First-principles data

Task: estimate the r2SCAN+U result for ZnVO3 [Pnma].
Answer: u_rms(O) along a at 298 K 0.074 angstrom, b-axis RMS displacement of O at 298 K 0.079 angstrom and root mean square atomic displacement (O, ∥ c, 298 K) 0.073 angstrom